(0001) surface of fluorinated α-Al2O3, 15.3 F atoms/nm², reaction AlCl2* + F* + HCl(g) → AlCl3* + HF(g) at a top Al atom (originally bonded to 3 O and 3 F), 1.37 nm² cell | RPBE//r2SCAN+rVV10 (remark: not checked against measurements; a state may be metastable) | reaction energy of the ligand uptake step: 1.59 eV
removal of one neutral hydrogen atom from NHBr⁺ in vacuum to leave NBr⁺ | ωB97M-V//ωB97X-D3(BJ) (remark: not checked against measurements; a ground state's spin is unsure) | fragmentation energy at 0 K: 3.75 eV
4H-SiC, O_{C}, on the hexagonal site of C, net spin 0 μB at charge +2 and 1 μB at charge +1 | HSE06 (remark: other motions may carry the capture; the carrier moves to other atoms on the way, and a lower barrier may exist; such barriers missed their lab check, and real ones can be far lower) | Marcus activation energy for electron capture by the defect in charge state +2: 0.10 eV
trigonal Te [P3_121], N_{i} | r2SCAN+rVV10 | Bader charge on N for defect charge state q = +1: -1.22 e | Bader charge on N for defect charge state q = 0: -1.18 e | Bader charge on N for defect charge state q = -1: -1.28 e
am-In2O3, O atom (bonded to 3 In at 2.08 to 2.10 Å), defect-free, quenched sample 4 | r2SCAN (remark: such values missed their lab check; a learned potential made the glass) | ¹⁷O quadrupole coupling C_Q (eQV_zz/h): 4.34 MHz | asymmetry η_Q of the quadrupole coupling tensor: 0.83
polar Pca2₁ Hf0.5Zr0.5O2 with cation-site fractions of 12.5% In and 12.5% Nb, stress-free, one quasi-random Hf12Zr12In4Nb4O64 cell | HSE06 on r2SCAN+rVV10 geometries (remark: not checked against measurements) | calculated band gap (counting any defect levels): 4.6 eV
alpha-quartz SiO2 [P3_221], (P_{Si}–H_{i}) defect complex, charge +1, spin 1/2, about C1 symmetry, nucleus: O with 1 P at 1.55 Å and 1 Si at 1.68 Å, 1.55 Å from the atom with the most spin | PBEsol on HSE06 geometries (remark: this charge is never the stable one) | isotropic ¹⁷O hyperfine constant A_iso: -21.0 MHz | anisotropic part b of the ¹⁷O hyperfine interaction (A∥ = a_iso + 2b): -19.5 MHz | ¹⁷O NQCC: -6.17 MHz | N↑ − N↓ in the atom's Voronoi cell: 0.108 electrons
AlCl3 adsorbed on graphite(0001), coverage 0.77 per nm², intact | r2SCAN+rVV10 | nearest nonbonded approach of adsorbate Al to surface C: 2.94 Å | largest change in Al-Cl bond length on adsorption: 0.014 Å
diamond-cubic Ge [Fd-3m], Ga on Ge's site next to a vacancy of Ge, net spin 1 μB at charge -2 and 0 μB at charge -3 | DD-r2SCAN (remark: depends on the cell's size; other motions may carry the capture; such barriers missed their lab check, and real ones can be far lower) | Marcus hole-capture barrier, q = -3: 1.21 eV
0°-aligned HfSe2-on-GaSe heterobilayer with AbbA-BcA stacking order, sites lettered from the bottom, anions in capitals, strained to a common lattice | HSE06-D3(BJ) on r2SCAN+rVV10 geometries (remark: not checked against measurements) | dipole potential step (upper vacuum relative to lower vacuum): -26.8 mV
low-density amorphous structure of InGaZnO4 at 5.24 grams per cubic centimetre, In atom (bonded to 5 O; 3.43 Å from the defect) at an O vacancy (charge +2; the missing O was bonded to 2 In and 1 Ga; nearest metals In at 2.4 Å, Ga at 2.5 Å, In at 2.6 Å, Ga at 3.2 Å and In at 3.4 Å) | HSE06 on r2SCAN geometries (remark: such values missed their lab check, which had only other elements; a learned potential made the glass) | ¹¹⁵In C_Q: 197 MHz
wurtzite-structure GaN alloyed with Sc at 50% cation-site occupancy, Sc atoms filling entire columns along c, stress-free, Ga24Sc24N48 cell, single domain | PBEsol (remark: the same calculation in r2SCAN+rVV10 missed its lab check) | piezoelectric charge coefficient (d33): 31.0 pm/V | piezoelectric charge coefficient (d31): -11.2 pm/V | piezoelectric charge coefficient (d15): -2.9 pm/V | effective thin-film piezoelectric constant d33,f, clamped in plane, along c: 14.05 pm/V